Calculated properties

Formula; Symmetry; experimental value; Theory; Result
Ga8HfNi10Zn; I4/m, No. 87; -; DFT (r2SCAN); "density 9.38 g/cm³; energy above competing phases 61 meV/atom; cohesive energy 4.23 eV/atom; states at Fermi level 0.37 per eV per atom"
manganese gallium nitride; Pm-3m, No. 221; -; DFT (r2SCAN); "density 6.52 g/cm³; energy above competing phases -13 meV/atom; cohesive energy 3.87 eV/atom; states at Fermi level 0.53 per eV per atom"
BaO; P63/mmc; "BaO (Fm-3m): cohesive energy 984 kJ/mol (heats of formation); BaO (rock salt, Fm-3m): density 6.001 g/cm³ (296 K, X-ray density)"; DFT (r2SCAN); "density 5.12 g/cm³; energy above competing phases 42 meV/atom; cohesive energy 5.16 eV/atom"
Si3C3H; R-3m, No. 166; -; r2SCAN+rVV10; "density 2.81 g/cm³; energy above competing phases 48 meV/atom; cohesive energy 5.95 eV/atom"
Fe4GaMn; P-1, No. 2; -; DFT (r2SCAN); "density 7.70 g/cm³; energy above competing phases 49 meV/atom; cohesive energy 4.17 eV/atom; states at Fermi level 0.57 per eV per atom"
ordered Cs0.5Li0.5CaReO5; P4/nmm, No. 129; -; DFT (r2SCAN); "density 4.62 g/cm³; energy above competing phases 40 meV/atom; cohesive energy 5.46 eV/atom"
AsBiO3; P2_1/c, No. 14; -; DFT (r2SCAN); "density 7.05 g/cm³; energy above competing phases -53 meV/atom; cohesive energy 4.08 eV/atom"
Ga5Hf5In7Sn3; F222, No. 22; -; DFT-LDA; "density 10.31 g/cm³; energy above competing phases 61 meV/atom; states at Fermi level 0.24 per eV per atom"
Ag6HfY; P4mm, No. 99; -; DFT (r2SCAN); "density 9.86 g/cm³; energy above competing phases 93 meV/atom; cohesive energy 3.54 eV/atom; states at Fermi level 0.40 per eV per atom"
KP3Si2; C2/c, No. 15; -; DFT (r2SCAN); "density 2.30 g/cm³; energy above competing phases -81 meV/atom; cohesive energy 3.84 eV/atom"
BaTi3O7; C2/c; BaTi3O7 (phase not stated): density 4.7 g/cm³ (pycnometric); DFT (r2SCAN); "density 4.85 g/cm³; energy above competing phases 27 meV/atom; cohesive energy 6.63 eV/atom"
P2S3Si3; Fm-3m, No. 225; -; DFT (r2SCAN); "density 1.75 g/cm³; energy above competing phases 25 meV/atom; cohesive energy 4.18 eV/atom"
KS4SmSr2; Cmmm, No. 65; -; DFT (r2SCAN); "density 3.76 g/cm³; energy above competing phases 3 meV/atom"
AlNaSe2; I4/mcm, No. 140; -; DFT (r2SCAN); "density 3.73 g/cm³; energy above competing phases 24 meV/atom; cohesive energy 3.64 eV/atom"
HgLi2Se4Si; P2_1, No. 4; -; r2SCAN+rVV10; "density 4.84 g/cm³; energy above competing phases -7 meV/atom; cohesive energy 3.27 eV/atom"
AgCoP2S6; C2, No. 5; -; r2SCAN+rVV10; "density 3.64 g/cm³; energy above competing phases 35 meV/atom; cohesive energy 3.67 eV/atom"
Ba2In2O10SSi3; Pca2_1, No. 29; Ba2In2O10SSi3 (orthorhombic): density 4.837 g/cm³ (X-ray density); DFT (r2SCAN); "density 4.80 g/cm³; energy above competing phases -8 meV/atom; cohesive energy 5.76 eV/atom"
Ir3LiO6; Pnnm, No. 58; -; DFT (r2SCAN); "density 11.20 g/cm³; energy above competing phases 121 meV/atom; cohesive energy 4.99 eV/atom; states at Fermi level 0.53 per eV per atom"
Bi3PbSc4; Pm-3m, No. 221; -; r2SCAN+rVV10; "density 7.90 g/cm³; energy above competing phases 51 meV/atom; cohesive energy 4.18 eV/atom; states at Fermi level 0.28 per eV per atom"
Os2TaZr; Fm-3m, No. 225; -; r2SCAN+rVV10; "density 16.42 g/cm³; cohesive energy 8.30 eV/atom; states at Fermi level 0.748 per eV per atom"
PdMoO4; C2/c; -; r2SCAN+U; "density 4.55 g/cm³; energy above competing phases 76 meV/atom"
AgBCuGaS4; Pc, No. 7; -; r2SCAN+rVV10; "density 4.57 g/cm³; energy above competing phases 12 meV/atom; cohesive energy 4.15 eV/atom"
LuNi; Pm-3m; -; DFT (r2SCAN); "density 11.00 g/cm³; energy above competing phases 37 meV/atom; cohesive energy 4.87 eV/atom; states at Fermi level 0.61 per eV per atom"
AuCrO2; R-3m; -; r2SCAN+U; "density 9.67 g/cm³; energy above competing phases -19 meV/atom"
barium aluminum niobate; P6_3mc, No. 186; -; DFT (r2SCAN); "density 6.26 g/cm³; energy above competing phases 19 meV/atom; cohesive energy 6.33 eV/atom"
InNaTe2; I-42d, No. 122; -; r2SCAN+rVV10; "density 4.39 g/cm³; energy above competing phases 23 meV/atom; cohesive energy 2.90 eV/atom"
GaLaNRu; P4/nmm, No. 129; -; DFT (PBEsol); "density 8.04 g/cm³; energy above competing phases 153 meV/atom; states at Fermi level 0.54 per eV per atom"
GeO4Pu; I4_1/a, No. 88; -; r2SCAN+U; "density 8.86 g/cm³; energy above competing phases 33 meV/atom"
cubic trivanadium silicide; -; density 5.67 g/cm³ (A15, fast-neutron irradiated, hydrostatic weighing); DFT (r2SCAN); "density 5.87 g/cm³; energy above competing phases -38 meV/atom; cohesive energy 5.18 eV/atom; states at Fermi level 1.21 per eV per atom"
CF35OP7S; P3m1, No. 156; -; r2SCAN+rVV10; "density 2.59 g/cm³; energy above competing phases 16 meV/atom; cohesive energy 4.21 eV/atom"
Mo3SeF24; Fm-3m; -; optB86b-vdW; "density 2.69 g/cm³; energy above competing phases 30 meV/atom"
AgO4SrV; P2_1/c, No. 14; -; DFT (r2SCAN); "density 5.15 g/cm³; energy above competing phases 6 meV/atom; cohesive energy 5.37 eV/atom"